r2SCAN+SOC gives Mg3Pd4In2 (space group P-3m1) an energy of formation of -0.63 eV per atom. SCAN+rVV10 gives Fe3Ru3TiHf2Ge3 (space group Imm2, no. 44) (remark: doubtful: it includes the strain energy of another functional's geometry) an energy of formation of -0.59 eV per atom.